compound, space group, system, theory, result
B2 TiRu, -, -, DFT (PBE), incompressibility 215 GPa
Pd₄SiGe₃, "Pm, monoclinic", at 5 GPa, r2SCAN meta-GGA, V/N 15 A^3/atom